crystal  symmetry  method  remark  highest optical phonon frequency at Γ [cm-1]
Gd2Zn2In  P4/mbm  r2SCAN meta-GGA  without LO-TO splitting  205